α-Al2O3 (R-3c), C on O's site next to Zn on Al's site, charge +2, spin 1/2, about C1 symmetry, nucleus: O with 3 Al at 1.79 to 1.91 Å, 2.59 Å from the atom with the most spin by HSE06 -> ¹⁷O principal hyperfine coupling constant (smallest in magnitude) -10.9 MHz, intermediate-magnitude principal value of the ¹⁷O hyperfine tensor -11.4 MHz, oxygen-17 hyperfine interaction tensor eigenvalue farthest from zero -32.8 MHz, core-polarisation term of the isotropic ¹⁷O HFCC 5.58 MHz
GaAlSb2 (P-4m2), N on Sb's site, an ordered alloy by r2SCAN+rVV10 -> number of unpaired electrons in the 0 charge state 0.0, number of unpaired electrons in the -1 charge state 1, number of unpaired electrons in the -2 charge state 0.0, on-site magnetic moment of N in the -1 charge state, integrated over the PAW sphere 0.06 μB